{"compound": "gallium zinc oxide (amorphous, 1 Ga per 1 Zn)", "system": "O atom (bonded to 1 Ga and 3 Zn; 3.61 Å from the defect) at interstitial H (charge +1; as a hydroxyl; nearest metals Zn at 2.3 Å, Zn at 2.4 Å, Zn at 2.4 Å, Zn at 2.6 Å and Ga at 3.6 Å)", "method": "HSE06 on r²SCAN geometries", "remark": "such values missed their lab check; a learned potential made the glass", "quadrupole coupling C_Q of ¹⁷O [MHz]": 3.41}
{"compound": "hydroxylated monoclinic ZrO2(-111) with terminal OH at 2.3, bridging OH at 2.3 and H2O at 2.3 per nm²", "system": "etch step HCl(g) → Cl (on 1 Zr) + H (on 1 O) (HCl splitting its H-Cl bond, starting over Zr and O), periodic slab with a lateral area of 1.33 nm²", "method": "RPBE//r²SCAN+rVV10", "remark": "not checked against measurements", "adsorption energy before reaction (negative if bound) [eV]": 0.14, "reaction energy (from the separated reactants to the product) [eV]": -0.70, "energy of the same dissociation (from the separated reactants to its lowest product found, which may be bonded otherwise than in the equation) [eV]": -0.77}